DFT results

crystal	symmetry	system	method	remark	result	experimental value
tetragonal Ga₃Pd	P4₂/mnm	-	DFT (r2SCAN)	-	density 7.00 g/cm³; energy above competing phases 167 meV/atom; cohesive energy 3.34 eV/atom; states at Fermi level 0.34 per eV per atom	-
alpha-WB	-	-	DFT (r2SCAN)	-	density 15.63 g/cm³; energy above competing phases -62 meV/atom; cohesive energy 7.46 eV/atom; states at Fermi level 0.28 per eV per atom	density = 15.2 g/cm³ (298 K), cohesive energy = 7.73 eV per atom (tetragonal, atomization energy from thermochemical data at 298 K)
tetragonal Si₃C₂S₂	P4̄m2	-	r2SCAN+D4	-	formation energy -0.42 eV per atom	-
rhombohedral ordered Li₃Sn₀.₅Ge₀.₅Sb₃Te₇	R3	temperature: 600, bands: hse06, carriers: electrons, doping: 19	derived from strained cells' stresses (r2SCAN)	-	speed of longitudinal sound 3.0 km/s	-
CaV4O11	C2/m	-	DFT (r2SCAN)	-	formation energy -2.64 eV per atom	-
Ba3Sn3Si2O13	P-62m	-	hybrid DFT (HSE06)	-	computed band gap 4.04 eV	-
CdBe4Te5	P-4m2	-	hybrid DFT (HSE06)	-	computed band gap 2.38 eV	-
tetragonal Cd₂Au₂Cs	I4/mmm	(101)-oriented surface	r2SCAN+rVV10	-	surface energy 0.56 J/m²	-
rhombohedral Sc₂Zn₂O₅	R3m	-	DD-r2SCANH with spin-orbit coupling	-	computed band gap 5.27 eV	-
hexagonal Ru₈MnLi	P6̄m2	(0001)-oriented surface	DFT (r2SCAN)	-	work function 2.13 eV	-
In2GaAsSe3	P3m1	-	an independent-particle absorption spectrum (r2SCAN, shifted to HSE06's gap)	-	computed height of the onset of absorption above the band gap 0.33 eV; birefringence at 589 nm 0.240; refractive index at 589 nm 3.34	-
MnP-type PdGe	Pnma	-	isotropic Eliashberg theory in r2SCAN	-	superconducting temperature by isotropic Eliashberg theory in r2SCAN, with any correction for spin-orbit coupling 0.0 K	-
cubic SnIn₃O₆	Ia3̄	(111)-oriented surface	DFT (r2SCAN)	-	work function 3.92 eV	-
orthorhombic MnMgF₄	Cmmm	temperature: 300	r2SCAN+U	-	share of the heat-carrying phonons' scattering that is by four-phonon collisions at 300 K by the Boltzmann equation in r2SCAN+U 12.7 %; free path beyond which half of the heat is carried at 300 K by the Boltzmann equation in r2SCAN+U 15.9 nm	-
tetragonal NbTiC₂	I4₁/amd	-	DFT (r2SCAN)	-	spin polarisation of the current, negative for the minority spin 0.00 %; lowest plasma frequency of any direction 4.28 eV; highest plasma frequency of any direction 6.01 eV; resistivity times mean free path 11.4 10⁻¹⁶ Ω m²; resistivity times mean free path, along the best axis 9.7 10⁻¹⁶ Ω m²; resistivity times mean free path, along the worst axis 17.8 10⁻¹⁶ Ω m²	-
rhombohedral Ta₃FeCu₃O₁₂	R3̄	-	r2SCAN+U	the magnetic order is undecided	largest atomic moment 4.06 μB; magnetisation 0.11 T; lead of parallel spins over the best other order -19 meV per magnetic atom	-
monoclinic SrBaPH	P2₁/c	(111̄)-oriented surface	r2SCAN+rVV10	-	surface energy 0.60 J/m²	-
trigonal Tc₂HgO₈	P3̄	-	vdW-DF3-opt2	-	formation energy -1.28 eV per atom	-
AgAuZn2	Fm-3m	-	DFT (r2SCAN)	-	resistivity at 300 K of a square wire 8 nm wide in r2SCAN 17.1 μΩ cm	-
tetragonal Nb₂Hf₂Ba₃KO₁₂	P4̄m2	-	r2SCAN+rVV10	-	magnetic moment 0.00 μB per atom	-
AsO2	Pnma	-	Boltzmann equation in r2SCAN+rVV10	-	share of the lattice thermal conductivity that is tunnelling between modes at 300 K by the Boltzmann equation in r2SCAN 10.86 %; ratio of the best direction's lattice thermal conductivity to the worst's at 300 K by the Boltzmann equation in r2SCAN 2.25; lattice thermal conductivity in its worst direction at 300 K by the Boltzmann equation in r2SCAN 1.83 W/(m K); mean width of the phonons, as a share of their frequency, at 300 K by the Boltzmann equation in r2SCAN 2.47 %; mean lattice thermal conductivity in r2SCAN with dispersion forces at 300 K 2.64 W/(m K)	-
Pb6Lu2O9	Cccm	-	DFT (r2SCAN)	-	computed Kane energy of the transition across the least direct gap 0.56 eV	-
SnGeTe2	R3m	-	DFT (r2SCAN)	-	density 5.66 g/cm³; energy above competing phases 9 meV/atom; cohesive energy 3.08 eV/atom	-
ScAlO3	R3m	temperature: 300, grain: 1	DFT (r2SCAN)	-	lattice thermal conductivity in its best direction at 300 K by the Boltzmann equation in r2SCAN 22.46 W/(m K); mean lattice thermal conductivity with one isotope of each element at 300 K by the Boltzmann equation in r2SCAN 21.16 W/(m K); share of the heat-carrying phonons' scattering that is by four-phonon collisions at 300 K by the Boltzmann equation in r2SCAN 5.0 %; free path beyond which half of the heat is carried at 300 K by the Boltzmann equation in r2SCAN 55.4 nm; lattice thermal conductivity along a at 300 K by the Boltzmann equation in r2SCAN 22.46 W/(m K); lattice thermal conductivity along b at 300 K by the Boltzmann equation in r2SCAN 22.46 W/(m K)	-